Calculated properties

Calculations on the CH₂CHCH₂ overlayer on NiSi(010) (mixed Ni/Si termination, b < a < c) (surface cell area 1.16 nm²) with r²SCAN+rVV10//rev-vdW-DF2 (remark: not checked against measurements; lies above a mixture of thinner and denser layers in rev-vdW-DF2) yield a mean formation energy per adsorbate at 6.1 per nm², against CH₄(g) and H₂(g) of 2.89 eV.
Calculations on a Ru atom (bonded to 7 C, and to 3 Ru of the surface) of intact adsorbed tricarbonyl(2,3-dimethylbutadiene)ruthenium on bare Ru(0001) (coverage 0.99 per nm²) with PBEsol ΔSCF on r²SCAN+rVV10 geometries (remark: its lab check passed, but had no case like this; at best metastable, as a reacted form is lower; less sure for a transition metal in a compound) yield an E_B(Ru 3d5/2) (E_F = 0, calibrated to one experimental line) of 280.51 eV and a Ru 3d5/2 CLS relative to the substrate component of 0.51 eV.
Calculations on the step in which adsorbed IrCl(CO)₃ and adsorbed AlI₃ react to give adsorbed Ir(CO)₃ and adsorbed AlClI₃ on Al/Ir-terminated IrAl(110) with harmonic transition-state theory on r²SCAN+rVV10//rev-vdW-DF2 (remark: the same calculation in rev-vdW-DF2 missed its lab check on barriers; the barrier may be far too high, as the path may not begin at the reactant's lowest pose; only an estimate, as no saddle converged) yield a 200 °C forward rate constant per site at unit coverages, log10(k/s⁻¹) of 4.4, a 300 °C forward rate constant per site at unit coverages, log10(k/s⁻¹) of 5.9 and a 400 °C forward rate constant per site at unit coverages, log10(k/s⁻¹) of 7.0.
Calculations on the reaction O-H* + HfCl4 → O-HfCl3* + HCl at a full inhibitor layer of HCOOH (bound by HCOOH + OH* → CHO2* + H2O; 6.7 per nm²), less one molecule per cell, on amorphous HfO₂ film surface with an areal OH density of 6.7/nm² (1.19 nm² supercell) with ωB97M-V//r²SCAN+rVV10 (remark: not checked against measurements; from a constrained structure, not a true saddle; one patch of a glass that a learned potential made) yield a transition-state energy relative to the separated reactants of 0.81 eV, a reaction barrier from the adsorbed state of 2.19 eV and an inhibitor-induced shift in transition-state energy (inhibited minus uninhibited surface, each at its best site) of 2.42 eV.
Calculations on the Si(NH₂)₃-NHSi(OH)₃ + H₃PO₄ reaction in water (Si–N bond breaking, silicon nitride cluster model) (plus 3 explicit H2O, etchant conc. 1 M, proceeding associatively) with PBE0-D3(BJ)/SMD//B3LYP-D4 (remark: this method missed its lab check; probably overstates the barrier, as another protonated group would leave first; ωB97M-V's Si-N barriers are far below those from measured etch rates) yield an effective activation Gibbs energy at 25 °C (maximum rise above the lowest preceding minimum, reactants included) of 45.9 kJ mol⁻¹ and a log10 k (Eyring, per bond, k in s⁻¹, 25 °C, 1 M etchant) of 4.7.
Calculations on a surface Al atom (bonded to 4 O, and to N of the adsorbate; 1.7 Å below the adsorbate-free surface's top heavy atom) beside intact adsorbed Al(NMe2)3 on amorphous Al2O3 with 7.2 OH per nm² (coverage 0.90 per nm²) with PBEsol ΔSCF on r²SCAN+rVV10 geometries (remark: its lab check passed, but had no case like this; one small patch, and a learned potential made the glass; the surface is metastable, as it has a lower form; at best metastable, as a reacted form is lower; a bond of the surface opens) yield an Al 2p3/2 CLS relative to the substrate component of 0.21 eV.
Calculations on the gas-phase dissociation GaH2Cl⁻ → GaH2 + Cl⁻ with ωB97M-V//ωB97X-D3(BJ) (remark: not checked against measurements) yield a D(0 K) of 1.67 eV.
With DFT (PBEsol), we obtain for L12 ZrIr3 [Pm-3m] a cell length a of 3.9332 Å. In the lab, it shows a = 3.943 Å (Cu3Au type).
Calculations on substitutional copper (CuGe) in Ge (energetically preferred configuration in each charge state) with HSE06 hybrid DFT (remark: the spin is unsure; a charge isn't stable at this strain) yield a change in defect formation energy at -2% biaxial strain in the (001) plane, most favorable orientation, charge state 0 of -65 meV and a change in defect formation energy at +2% biaxial strain in the (001) plane, most favorable orientation, charge state 0 of -8 meV.
Calculations on gaseous SiHF2Cl (name: chlorodifluorosilane) with ωB97M-V//ωB97X-D3(BJ) (remark: the ion is at best metastable) yield a Si 3p component of the MO hosting the attached electron after geometry relaxation of the anion of 39 %, a Si 3s component of the MO hosting the attached electron after geometry relaxation of the anion of 24 %, a Cl 3p component of the MO hosting the attached electron after geometry relaxation of the anion of 17 %, a F 2p component of the MO hosting the attached electron after geometry relaxation of the anion of 10 %, a proportion of the added electron's orbital lying outside the occupied shells of the free atoms at the optimized anion geometry of 6 % and a root-mean-square orbital radius r_rms of the excess electron (relaxed anion) of 1.8 Å.
Calculations on a single gas-phase pair of neutral H and Hf atoms (pair energy minus the sum of the isolated-atom energies, lowest state found) with scalar-relativistic MP2 (remark: not checked against measurements) yield a pair potential V(r) at r = 0.07 Å of 7911.9 eV, a pair potential V(r) at r = 0.1 Å of 4513.2 eV, a pair potential V(r) at r = 0.125 Å of 3098.0 eV, a pair potential V(r) at r = 0.15 Å of 2228.7 eV, a pair potential V(r) at r = 0.2 Å of 1246.0 eV and a pair potential V(r) at r = 0.25 Å of 752.7 eV.
With r2SCAN meta-GGA, we obtain for the 36 Zn atoms in amorphous In-Ga-Zn oxide (In:Ga:Zn = 1:1:2) (defect-free, quenched sample 3) (remark: such values missed their lab check; a learned potential made the glass) an average absolute nuclear quadrupole coupling constant C_Q of ⁶⁷Zn across all sites of 20.1 MHz, an average absolute ⁶⁷Zn NQCC (C_Q) across the 28 sites bonded to 4 O atoms of 20.5 MHz and an average absolute ⁶⁷Zn NQCC (C_Q) across the 7 sites bonded to 5 O atoms of 20.1 MHz.
With rev-vdW-DF2//r²SCAN+rVV10, we obtain for the reaction Pb (adatom) + Si (top layer) → Pb (top layer) + Si (adatom) (an adatom's exchange into the top layer) on clean Si(001)-(2×1) surface, ε_xx = ε_yy = −1.5% (2.29 nm² surface cell) (remark: not checked against measurements; a higher saddle may lie on the way; a structure isn't fully relaxed) a barrier height of 1.32 eV and an energy barrier of the reverse step of 0.94 eV.
With r2SCAN meta-GGA, we obtain for the 18 O atoms (those within 4 Å of the defect) at an O vacancy holding one H (charge -1; as H on metal; the missing O was bonded to 1 In and 3 Zn; nearest metals Zn at 1.6 Å, Zn at 1.8 Å, In at 2.0 Å, Zn at 2.2 Å and Zn at 3.1 Å) in amorphous InGaZnO_x (In/Ga/Zn molar ratio 5/1/6) (remark: not checked against measurements; a learned potential made the glass; it may ionize in a larger cell; metals trap two of the electrons, and in HSE06 such forms are almost never as stable as charge +1; without the cell's charged background, about 0.2 eV higher per unit of positive charge) an initial-state ⟨E_B(defect) − E_B(no defect)⟩ for the O 1s level of the same atoms of -0.05 eV.
Calculations on an isolated pair of neutral Na and Br atoms (lowest electronic state found, relative to the separate atoms) with scalar-relativistic PBE0 (remark: not checked against measurements) yield a pair potential V(r) at r = 1.1 Å of 43.72 eV, a pair potential V(r) at r = 1.2 Å of 30.07 eV, a pair potential V(r) at r = 1.3 Å of 20.73 eV, a pair potential V(r) at r = 1.4 Å of 13.92 eV, a pair potential V(r) at r = 1.5 Å of 8.805 eV and a pair potential V(r) at r = 1.6 Å of 4.980 eV.
With r²SCAN+rVV10, we obtain for w-AlN:Sc with Sc at 41.7% of cation sites ((0001) film, -3% biaxial strain, one Al₂₈Sc₂₀N₄₈ SQS) (remark: not checked against measurements) a cell length a of 3.209 Å and a lattice parameter c of 5.184 Å.
With ωB97M-V//ωB97X-D3(BJ), we obtain for gaseous Y(MeCp)3 (name: tris(methylcyclopentadienyl)yttrium) an energy change of the cation on relaxation from the neutral geometry of -0.16 eV.
With DD-r²SCAN + one-dimensional multiphonon theory with HSE06 coupling, we obtain for a tin–vacancy defect pair (SnSi–VO) in low quartz (SiO₂) (total magnetic moment 1 μB for q = -1 and 0 μB for q = -2) (remark: the same atoms are lower as another defect; the repulsion is overstated; such values missed their lab check badly, and real capture can be far faster) a direct nonradiative multiphonon electron capture cross section at room temperature, initial charge state -1 of 1.2e-19 cm².
With transition-state theory on r²SCAN+rVV10, we obtain for the reaction HfCp2Me2 → Hf(C5H5)2Me* + Me* (HfCp2Me2 = bis(cyclopentadienyl)dimethylhafnium) at a full inhibitor layer of ethanol (bound by EtOH → C2H5O* + ½ H2; 6.7 per nm²) on clean W(110) (cell footprint 1.48 nm², gas pressure set to 10 Pa) (remark: not checked against measurements; a product has no bond to the surface, and might desorb; its electronic state is in doubt; the inhibitors move aside, over an unknown barrier; with estimated vibrations) a log₁₀ of the net reaction rate per surface site (s⁻¹) at 150 °C, side reactions ignored of -37.2, a log₁₀ of the net reaction rate per surface site (s⁻¹) at 250 °C, side reactions ignored of -30.9 and a log₁₀ of the net reaction rate per surface site (s⁻¹) at 350 °C, side reactions ignored of -26.5.
Calculations on the gas-phase dissociative ionization e⁻ + GaBr3(SMe2) → GaBr3 + Me2S⁺ + 2 e⁻ with ωB97M-V//ωB97X-D3(BJ) (remark: not checked against measurements) yield a thermodynamic threshold (T = 0 K) of 9.67 eV.
Calculations on the aqueous conversion of [ZnCl2(OH)(H2O)]⁻ (tetrahedral, singlet) to [ZnCl2(OH)]⁻ (trigonal planar, singlet) (liquid water as the balancing species) with ωB97M-V/SMD//B3LYP-D4 with no outer waters (remark: not checked against measurements) yield a ΔG°(25 °C) of 14.4 kJ mol⁻¹.
Calculations on the elementary step SiI₃CH₃(ad) → CH₃(ad) + SiI₃(ad) on TiSi(210) terminated by Si atoms (axis order b < c < a) with r²SCAN+rVV10//rev-vdW-DF2 (remark: the same calculation in rev-vdW-DF2 missed its lab check; an adsorbate has partly split; only an estimate, as no saddle converged; further bonds break past the saddle) yield an energy barrier for the surface reaction from the adsorbed initial state of 1.49 eV.
Calculations on missing oxygen atom in a low-density amorphous InGaZnO₄ network of 5.24 g/cm³ (averaged across samples, E_F at the CBM, relative to half the O₂ energy) with HSE06 hybrid DFT (remark: a learned potential made the glass; not checked against measurements) yield a min. E_f over sites (charge state +2) of 2.36 eV and a min. E_f over sites (charge state 0) of 2.35 eV.
Calculations on Lu_Al antisite paired with an Al interstitial in Al₃Lu [Pm3̄m, cubic] (most stable of the geometries considered) with RPBE + dilute-defect thermodynamics (remark: not checked against measurements) yield an effective defect formation energy E_f,eff from the local Arrhenius slope of concentration at 300 °C, stoichiometric compound of 3.05 eV, an E_f^eff (300 °C, 0.2 at.% excess Al) of 4.08 eV and an E_f^eff (300 °C, 0.2 at.% excess Lu) of 1.61 eV.